DFT results

We ran LDA on a sheet of GeIn2STe3 and found that its work function is 5.18 eV.

When a two-dimensional crystal of FeSe (-1.6% in-plane biaxial strain) is calculated with PBEsol (remark: doubtful), the work function is 4.31 eV.

When a two-dimensional crystal of Re₂S₃Se (in the W₂S₃Se lattice) is calculated with r²SCAN (remark: doubtful: the cells may differ in a second way, such as a distortion that only some of them made, so their differences needn't come from the stated change), the work function is 4.75 eV.

When a two-dimensional crystal of ReSSe is calculated with PBE, the work function is 4.44 eV.

We ran PW91 on a two-dimensional crystal of LaI₂ (+3.2% in-plane biaxial strain) and found that its work function is 4.00 eV.

When a two-dimensional crystal of HfZrNbSe₆ (-0.75% in-plane biaxial strain) is calculated with revPBE, the work function is 5.03 eV.

When a two-dimensional crystal of CrMoO₆ is calculated with LDA (remark: doubtful), the work function is 8.41 eV.

When a two-dimensional crystal of ReMoS₄ (in-plane uniaxial ε = +1.6%, ⊥ shortest lattice translation, other dimensions kept constant) is calculated with r²SCAN, the work function is 4.66 eV.

When a two-dimensional crystal of CoBiSbTe₄ is calculated with PBE (remark: doubtful), the work function is 4.10 eV.

When a two-dimensional crystal of TaSe₂ (uniaxial ε = -0.75% along the shortest lattice translation) is calculated with PBEsol, the work function is 5.48 eV.

When a sheet of ZrTiTe4 (+3% biaxial strain in its plane) is calculated with PBEsol, the work function is 4.98 eV.

When a two-dimensional crystal of MoSSe is calculated with HSE06, the work function is 4.51 eV.